Calculated properties

formula; symmetry; functional; result
CsPrCr₂O₈; P-3m1, trigonal; r2SCAN meta-GGA; "electron density of states mass 3.0 m_e; effective density of conduction states at 300 K 1.3e+20 per cm³; distance to the next conduction band 0.00 eV; hole mass 5.1 m_e; hole density of states mass 7.3 m_e; effective density of valence states at 300 K 5e+20 per cm³"
Na₃VO₂(HIO₆)·5H₂O; P-1, triclinic; HSE06 hybrid DFT; calculated band gap 4.57 eV